1. monolayer α-In2Se3-type AlGaSe3 whose planes run Se, Al, Se, Ga, Se from the bottom, the polar form is the one with its fourfold metal below, in a form with sixfold metals and the middle anion centred (AbCaB), on the polar form's lattice: DFT-LDA (remark: not checked against measurements) E − E_polar 40.86 meV per 5-atom cell
2. monolayer of In2SeTe2 adopting the α-In2Se3 structure, layer sequence Te–In–Se–In–Te from top to bottom, in a form that is polar, but stacked as AbBaC, on its own relaxed lattice: DFT (PBEsol) (remark: not checked against measurements; the gap closes away from the polar form, so it's sensitive to the k-mesh) E − E_polar 16.65 meV per 5-atom cell
3. monolayer α-In2Se3-type Al2SeTe2 whose planes run Se, Al, Te, Al, Te from the bottom, the polar form is the one with its fourfold metal below, in the reversed form with its fourfold metal above, on the polar form's lattice: DFT (PBEsol) (remark: not checked against measurements; the gap closes away from the polar form, so it's sensitive to the k-mesh) E − E_polar 75.30 meV per 5-atom cell
4. monolayer of Ga2SSe2 adopting the α-In2Se3 structure, layer sequence Se–Ga–S–Ga–Se from top to bottom, in a form with both metals fourfold, on the polar form's lattice: DFT (PBEsol) (remark: not checked against measurements) E − E_polar 71.47 meV per 5-atom cell
5. α-In2Se3-like monolayer Ga2S3, at +1% biaxial strain, in a form with both metals fourfold, on the polar form's lattice: DFT-LDA (remark: not checked against measurements) E − E_polar 120.74 meV per 5-atom cell
6. an α-In2Se3-type monolayer of AlGaSe2Te (Se-Al-Te-Ga-Se from the bottom), the polar form is the one with its fourfold metal below, in a form with sixfold metals and the middle anion centred (AbCaB), on its own relaxed lattice: DFT (PBEsol) (remark: not checked against measurements; rough, as the gap is nearly or fully closed; the gap closes away from the polar form, so it's sensitive to the k-mesh; the polar form is unstable) E − E_polar -253.66 meV per 5-atom cell
7. an α-In2Se3-type monolayer of GaInS3 (S-Ga-S-In-S from the bottom), the polar form is the one with its fourfold metal below, in a form with sixfold metals and the middle anion centred (AbCaB), on its own relaxed lattice: r²SCAN+rVV10 (remark: not checked against measurements) E − E_polar 471.29 meV per 5-atom cell
8. monolayer α-In2Se3-type AlInS3 whose planes run S, Al, S, In, S from the bottom, the polar form is the one with its fourfold metal below, in the reversed form with its fourfold metal above, on the polar form's lattice: r²SCAN+rVV10 (remark: not checked against measurements) E − E_polar 309.00 meV per 5-atom cell, ΔV (vacuum above minus vacuum below) 1.782 V
9. monolayer α-In2Se3-type GaInSe3 whose planes run Se, Ga, Se, In, Se from the bottom, the polar form is the one with its fourfold metal below, in a form with sixfold metals and the middle anion centred (AbCaB), on the polar form's lattice: DFT-LDA (remark: not checked against measurements) E − E_polar 392.68 meV per 5-atom cell
10. monolayer AlGaS2Se in the α-In2Se3 structure (bottom to top: S-Al-Se-Ga-S), the polar form is the one with its fourfold metal below, in a form that is polar, but stacked as AbBaC, on its own relaxed lattice: r²SCAN+rVV10 (remark: not checked against measurements) E − E_polar -15.74 meV per 5-atom cell
11. an α-In2Se3-type monolayer of In2Te3, in a form with sixfold metals and the middle anion centred (AbCaB), on its own relaxed lattice: DFT-LDA (remark: not checked against measurements; the gap closes away from the polar form, so it's sensitive to the k-mesh) E − E_polar 27.08 meV per 5-atom cell
12. an α-In2Se3-type monolayer of Al2Se3, in a form with sixfold metals and the middle anion off-centre, on the polar form's lattice: DFT (r2SCAN) (remark: not checked against measurements) E − E_polar 173.68 meV per 5-atom cell
13. monolayer AlInSSe2 in the α-In2Se3 structure (bottom to top: Se-Al-S-In-Se), the polar form is the one with its fourfold metal below, in a form that is polar, but stacked as AbBaC, on its own relaxed lattice: r²SCAN+rVV10 (remark: not checked against measurements) E − E_polar 2.16 meV per 5-atom cell
14. α-In2Se3-type Al2S2Se monolayer ordered S-Al-S-Al-Se upward, the polar form is the one with its fourfold metal below, in a form with sixfold metals and the middle anion centred (AbCaB), on the polar form's lattice: HSE06 on r²SCAN+rVV10 geometries (remark: not checked against measurements) E − E_polar 383.14 meV per 5-atom cell
15. monolayer of Ga2SeTe2 adopting the α-In2Se3 structure, layer sequence Te–Ga–Se–Ga–Te from top to bottom, in a form with both metals fourfold, on its own relaxed lattice: r²SCAN+rVV10 (remark: not checked against measurements; the gap closes away from the polar form, so it's sensitive to the k-mesh; the polar form has no barrier to reversal) E − E_polar -126.24 meV per 5-atom cell
16. monolayer AlInSeTe2 in the α-In2Se3 structure (bottom to top: Te-Al-Se-In-Te), the polar form is the one with its fourfold metal below, in a form that is polar, but stacked as AbBaC, on its own relaxed lattice: DFT (PBEsol) (remark: not checked against measurements; the gap closes away from the polar form, so it's sensitive to the k-mesh) E − E_polar 13.02 meV per 5-atom cell
17. an α-In2Se3-type monolayer of GaInTe3 (Te-Ga-Te-In-Te from the bottom), the polar form is the one with its fourfold metal below, in the reversed form with its fourfold metal above, on the polar form's lattice: r²SCAN+rVV10 (remark: not checked against measurements; the gap closes away from the polar form, so it's sensitive to the k-mesh; the reversed form is unstable) E − E_polar 380.90 meV per 5-atom cell
18. α-In2Se3-type Ga2S2Se monolayer ordered S-Ga-S-Ga-Se upward, the polar form is the one with its fourfold metal below, in a form that is polar, but stacked as AbBaC, on its own relaxed lattice: DFT (PBEsol) (remark: not checked against measurements) E − E_polar 9.75 meV per 5-atom cell
19. monolayer AlInS2Se in the α-In2Se3 structure (bottom to top: S-Al-Se-In-S), the polar form is the one with its fourfold metal below, in the reversed form with its fourfold metal above, on the polar form's lattice: DFT-LDA (remark: not checked against measurements) E − E_polar -25.50 meV per 5-atom cell, ΔV (vacuum above minus vacuum below) 1.476 V
20. an α-In2Se3-type monolayer of Al2Te3, in a form with sixfold metals and the middle anion off-centre, on its own relaxed lattice: r²SCAN+rVV10 (remark: not checked against measurements) E − E_polar 101.24 meV per 5-atom cell